We ran HISS on a neutral Li interstitial in NbVI6 in P-31m (24-atom cell) (remark: doubtful) and found that its calculated max. energy gap near E$_{F}$ is 0.696 eV.